Compound	Space group	Theory	Fermi-level density of states [per eV per atom]
TiFeRuRh intermetallic	F-43m	r2SCAN meta-GGA	0.24